First-principles data

Within r2SCAN meta-GGA, chromium nitride (Cr3N2) (#139) is found to have an electrons per atom (filled shells, Cr 3d) of 4.6, a band centre from the Fermi level (filled shells, Cr 3d) of -2.63 eV, an electrons per atom (filled shells, N 2p) of 4.2 and a band centre from the Fermi level (filled shells, N 2p) of -5.10 eV. Within r2SCAN meta-GGA, intermetallic Hf3FeRu2 (#123) (remark: metallic, and in good metals electrons carry most of the heat) is found to have a bulk over shear modulus of 1.90, a longitudinal sound speed of 4.94 km/s, a transverse sound speed of 2.75 km/s, a mean sound speed of 3.06 km/s, a Debye temperature of 358 K and a minimum lattice thermal conductivity of 0.90 W/(m K). yttrium magnesium indium telluride (YMgInTe3) (#63) was studied in HSE06 hybrid DFT, where its calculated least direct gap equals 1.84 eV, its calculated band gap with spin-orbit coupling equals 1.52 eV and its calculated least direct gap with spin-orbit coupling equals 1.74 eV. yttrium hafnium cobalt telluride (Y3Hf3CoTe2) (#189) was studied in r2SCAN meta-GGA, where its electrons per atom (filled shells, Y 4d) equals 2.3, its band centre from the Fermi level (filled shells, Y 4d) equals -2.12 eV, its electrons per atom (filled shells, Hf 5d) equals 3.1, its band centre from the Fermi level (filled shells, Hf 5d) equals -1.60 eV, its electrons per atom (filled shells, Co 3d) equals 7.8 and its band centre from the Fermi level (filled shells, Co 3d) equals -1.92 eV. Within r2SCAN meta-GGA, 119Sn Mössbauer spectroscopy of potassium zinc tin oxide (K2ZnSnO4) (#82) is found to have an isomer shift against CaSnO3 or SnO2 (Sn) of 0.61 mm/s, a quadrupole splitting (Sn) of -0.50 mm/s, a field gradient Vzz (Sn) of 6.02 ×10²¹ V/m² and a field gradient's asymmetry (Sn) of 0.00. rubidium chromium oxide (RbCr5O8) (#12) was studied in r2SCAN+U, where its largest spin moment within a sphere equals 2.43 μB. sodium palladium fluoride (NaPdF6) (#148) was studied in HSE06 hybrid DFT, where its calculated band gap equals 1.13 eV. intermetallic Mg2Cu2Zn (#71) was studied in r2SCAN meta-GGA, where its interband ε2 (0.5 eV) equals 38, its interband ε2 (0.75 eV) equals 66, its interband ε2 (1 eV) equals 30, its interband ε2 (1.25 eV) equals 13, its interband ε2 (1.5 eV) equals 11 and its interband ε2 (2 eV) equals 8.7. zinc iron rhodium oxide (Zn2Fe3RhO8) (#166) was studied in GW (G0W0 from r2SCAN), where its calculated least direct gap equals 2.09 eV, its calculated band gap with spin-orbit coupling equals 2.03 eV, its quasiparticle weight at valence top equals 0.67 and its quasiparticle weight at conduction bottom equals 0.65. Cs2MnSiO4 (Cmc21) was studied in r2SCAN+U, where its net moment equals 0.00 μB per atom. Nb3PTe3 (#176) was studied in r2SCAN meta-GGA, where its energy of formation equals -0.71 eV per atom. strontium indium tungsten oxide (Sr2InWO6) (#14) was studied in r2SCAN+U, where its energy above hull equals 34 meV/atom and its density equals 7.09 g/cm³. Within r2SCAN meta-GGA, intermetallic Pd12AlBi3 (#123) is found to have a states at the Fermi level per eV per atom of its element (Pd 4d) of 0.36, a states at the Fermi level per eV per atom of its element (Al 3p) of 0.15, a states at the Fermi level per eV per atom of its element (Bi 6s) of 0.044 and a states at the Fermi level per eV per atom of its element (Bi 6p) of 0.74. C24H36N2O6S2 (#2) was studied in r2SCAN+rVV10, where its electrons per atom (filled shells, N 2p) equals 3.8, its band centre from the valence band top (filled shells, N 2p) equals -7.69 eV, its electrons per atom (filled shells, S 3p) equals 1.4 and its band centre from the valence band top (filled shells, S 3p) equals -6.81 eV. lanthanum rhodium iridium boride (LaRhIr2B) (#123) was studied in r2SCAN meta-GGA, where its volume equals 15.7 Å³ per atom. manganese cobalt germanide (Mn2CoGe) (#123) was studied in r2SCAN meta-GGA, where its shear modulus equals 64.5 GPa, its Young's modulus equals 167 GPa, its Poisson ratio equals 0.29, its density equals 7.52 g/cm³, its hydrostatic bulk modulus equals 132 GPa and its universal anisotropy index equals 2.8.